DFT results

formula & symmetry & case & theory & remark & result & expt. \\
\hline
LaB$_{2}$C$_{6}$ & #191 & - & r2SCAN & - & theoretical density 3.547 g/cc; average nearest-neighbor distance 1.622 Å; cell parameter a 5.206 Å; unit cell dimension c 4.640 Å; mean C–neighbor distance (3 nearest neighbors) 1.489 Å; mean B–neighbor distance (3 nearest neighbors) 1.543 Å & - \\
Ba$_{3}$CaZn$_{4}$Sn$_{4}$ & #12 & - & BEEF-vdW & doubtful: it includes the strain energy of another functional's geometry & E$_{f}$ -0.49 eV atom⁻¹ & - \\
V$_{3}$Mo$_{3}$Sb$_{2}$ (10$\bar{1}$0) & #155 & 4.1-Å-thick slab & r2SCAN & - & electronic density of states near the Fermi level (within about 0.2 eV) 0.758 states/eV per atom & - \\
RbNaCdTe$_{2}$ & #66 & - & SevenNet-0 (machine-learned potential) & - & average volume per atom 37.6 Å^3/atom & - \\
RhNi$_{4}$CuAl$_{6}$ & #38 & neutral H at an interstitial site, 24-atom cell, μ$_{i}$ = μ$_{i}$(pure element) & BEEF-vdW & doubtful: it includes the strain energy of another functional's geometry & formation enthalpy 1.17 eV & - \\
K$_{2}$VBr$_{6}$ & - & (111)-cut slab, approximately 12 Å thick, indexed in the ordered unit cell, with Rb on the outermost K sites & HSE12s & - & max. atomic spin moment m$_{s}$ 1.103 μ_B & - \\
Fe$_{5}$Al$_{2}$ & #166 & neutral Fe vacancy (site 2 of 3), supercell of 28 atoms, under iron-rich conditions & PBEsol & - & formation enthalpy 1.87 eV & - \\
TiNbNi$_{2}$Zn$_{2}$ & - & (10$\bar{1}$0)-cut slab, thickness of about 15 Å, with substitution of the outermost Ni by Pt & r2SCAN & - & electronic density of states near the Fermi level (within about 0.2 eV) 0.649 states/eV per atom & - \\
TiRh$_{8}$ (1 1 0) & #139 & 17.1-Å-thick slab & N12 & - & work function φ 4.58 eV & - \\
Ti$_{2}$NiAu & #99 & Pd substitutional on Ni, 1/8 substitution & HSE06 & - & substitution energy -0.67 eV & - \\
In$_{2}$Al$_{2}$As$_{3}$Sb & #156 & S substitutional on Sb, 1/4 substitution & r2SCAN & - & cell parameter a 4.216 Å; unit cell dimension c 13.98 Å; average bond length at the dopant site (4 nearest neighbors) 2.582 Å; relative change in mean atomic volume -1.232 % & - \\
lanthanum diselenide & #71 & - & SCAN & - & theoretical direct band gap 1.660 eV & - \\
V4InC2Sb & P-6m2 & W substituting for V (site 2 of 2), 1 in 16 & SevenNet-0 (machine-learned potential) & - & substitution energy 0.69 eV & - \\
Nb$_{2}$PdAl$_{3}$ & #194 & - & mTASK & - & electronic density of states near the Fermi level (within about 0.4 eV) 0.359 states/eV per atom & - \\
Ba2GeNAs & P21/m & (010) surface, 8.4 Å film & optPBE-vdW & - & VBM depth below vacuum 3.17 eV & - \\
Ga$_{4}$AlPSb$_{4}$ & #160 & Si substitutional on Ga (site 3 of 4), 1/12 substitution & r2SCAN & - & cell parameter a 4.269 Å; unit cell dimension c 51.91 Å; average bond length at the dopant site (4 nearest neighbors) 2.611 Å; relative change in mean atomic volume 0.409 % & - \\
Ca$_{3}$InGa & - & (001)-cut slab, ~8 Å thick ({110} of the parent tetragonal lattice), outermost Ca replaced by Y & HISS & doubtful & electronic density of states near the Fermi level (within about 0.2 eV) 0.742 states/eV per atom & - \\
UBiTe & #129 & - & SevenNet-0 (machine-learned potential) & - & E$_{f}$ -0.44 eV atom⁻¹ & - \\
NiSbTe & #198 & - & HSE06 & - & theoretical bandgap 0.00 eV & - \\
rhombohedral antimony & - & substitutional Fe, 1/32 substitution & AM05 & doubtful: it includes the strain energy of another functional's geometry & substitution energy 1.80 eV & - \\
IrCoPbO$_{6}$ & #149 & neutral Cu at an interstitial site, supercell of 27 atoms & HSE06 & - & spin polarization P close to the Fermi level -27.48 %; total magnetic moment per cell 5.318 μ_B; max. atomic spin moment m$_{s}$ 0.825 μ_B & - \\
Cd$_{2}$HgZnTe$_{4}$ & #111 & In substitutional on Zn, 1/4 substitution & LDA & doubtful: it includes the strain energy of another functional's geometry & substitution energy 0.62 eV & - \\
CaMg$_{2}$ZnN & #123 & - & MGGAC & - & electronic density of states near the Fermi level (within about 0.4 eV) 0.418 states/eV per atom & - \\
Ba2CaBiO6 & R-3 & neutral Ba vacancy, 30-atom cell & TPSS & - & electronic density of states near the Fermi level (within about 0.4 eV) 0.952 states/eV per atom & - \\
Cs$_{3}$PS$_{3}$ & #160 & neutral Li at an interstitial site, supercell of 56 atoms & HSE06 & - & theoretical maximum gap around the Fermi energy 1.750 eV; theoretical HOMO-LUMO gap 1.750 eV; total magnetic moment per cell 1 μ_B; max. atomic spin moment m$_{s}$ 0.312 μ_B & - \\
wurtzite zinc selenide & #186 & Pt substitutional on Zn, 1/18 substitution & HSE06 & - & theoretical HOMO-LUMO gap 1.039 eV; total magnetic moment per cell 2 μ_B; max. atomic spin moment m$_{s}$ 0.951 μ_B & - \\
Y4RuPt3 & P4/mmm & (110) surface, 12.1 Å film & optPBE-vdW & - & work function φ 3.62 eV & - \\
Cr$_{3}$N$_{2}$ & #167 & - & r2SCAN & - & electronic density of states near the Fermi level (within about 0.2 eV) 0.928 states/eV per atom & - \\
anatase (titanium dioxide) & - & (1 0 1)-oriented surface, 7.0-Å-thick slab & r2SCAN & - & electron affinity χ 4.74 eV & TiO2 (anatase, I41/amd): electron affinity 3.9 eV \\
Mg$_{4}$La$_{2}$PtAg (1 1 0) & #38 & 3.9-Å-thick slab & r2SCAN+D3(BJ) & - & electronic density of states near the Fermi level (within about 0.2 eV) 0.835 states/eV per atom & - \\
IrBiS (1 0 0) & #29 & 9.2-Å-thick slab & HSE06 & - & VBM depth below vacuum 4.80 eV & - \\
BeHgS$_{2}$ (11$\bar{2}$0) & #160 & 9.3-Å-thick slab & LDA & - & theoretical direct band gap 1.375 eV & - \\